With HSE06-D3(BJ)//r²SCAN+rVV10 with a ωB97M-V cluster correction, we obtain for the etch step (*O)2SiF2 + FNO(g) → (*O)SiF3 + *ONO (FNO breaking the Si-O back bond; once the site has reacted with 1 HF) on amorphous SiO2 with 4.1 F per nm² (at the Si that starts bonded to F at 1.56, F at 1.57, O at 1.60 and O at 1.60 Å, whose 1.60 Å bond breaks, 1.45 nm² cell) (remark: not checked against measurements; one patch of a glass that a learned potential made; one site of one small amorphous model; the surface is metastable, as it has a lower form) an adsorption energy E_ads before reaction (negative = exothermic) of -0.29 eV and a product energy relative to the separated reactants of -0.10 eV.

With HSE06-D3(BJ)//r²SCAN+rVV10, we obtain for the etch step (*Ge)2(*GeH)GeCl + HCl(g) → (*Ge)2GeCl2 + *GeH2 (HCl breaking the Ge-Ge dimer bond) on H-Ge(100) surface (2×1, 1 H on each dimer atom) (1.28 nm² cell) (remark: not checked against measurements) an adsorption energy E_ads before reaction (negative = exothermic) of -0.29 eV, a product energy relative to the separated reactants of -0.09 eV and a net energy change from non-interacting reactants to product at the preferred site among those tested of -0.48 eV.

Calculations on the reaction Ta-N-H* + AlMe3 → Ta-N-AlMe2* + CH4 (next cycle's ligand exchange; following N-H* + TaCl5 → N-TaCl4* + HCl and then N-TaCl4* + NH3 → N-TaCl3(NH2)* + HCl and then N-TaCl3(NH2)* + NH3 → N-TaCl2(NH2)2* + HCl and then N-TaCl2(NH2)2* + NH3 → N-TaCl(NH2)3* + HCl and then N-TaCl(NH2)3* + NH3 → N-Ta(NH2)4* + HCl; the grafted Ta is bonded to one NH of the surface) on β-Si3N4(0001) functionalized with 6.0 NH2 and 6.0 NH per square nanometer (1.50 nm² cell) with r²SCAN+rVV10 (remark: not checked against measurements) yield an adsorption energy E_ads of the reactant (negative = exothermic) of -1.74 eV, a reaction energy from separated reactants to separated products of -2.32 eV, a ΔE from infinitely separated reactants to infinitely separated products for the best of the sites tested of -2.44 eV, an energy of reaction with all products still adsorbed, relative to the isolated reactants of -2.43 eV and an energy of desorption of the volatile reaction product of 0.10 eV.

With HSE06-D3(BJ)//r²SCAN+rVV10, we obtain for the reaction O-H* + Sb(OEt)3 → O-Sb(OEt)2* + EtOH (first ligand exchange) on hydroxylated α-Al2O3(0001), with 15.3 bridging OH per nm² (1.37 nm² cell) (remark: not checked against measurements) an E_ads before reaction (negative = bound) of -1.43 eV, a reaction energy from separated reactants to separated products of -0.82 eV, an E_rxn at the most stable site found (separated products vs. separated reactants) of -1.22 eV, an E(adsorbed products) − E(separated reactants), before desorption of -0.73 eV and a desorption energy of the volatile product of -0.09 eV.